DFT results

## LiSr2ReO6 (space group I4/m)
SevenNet-l3i5 (machine-learned potential) results
V/N: 13 Å³/atom

## TiSiO4 (space group P321)
PET-MAD-S 1.6+D3(BJ) (machine-learned potential) results
V/N: 18 Å³/atom